| compound | space group | method | remark | mixing energy relative to Ca3P2O8 and Ca3As2O8 in the R-3m structure [meV/atom] |
|---|---|---|---|---|
| rhombohedral Ca3AsPO8 | R3m | PBEsol | doubtful: the cell and its end members may not have kept one structure | 11.06 |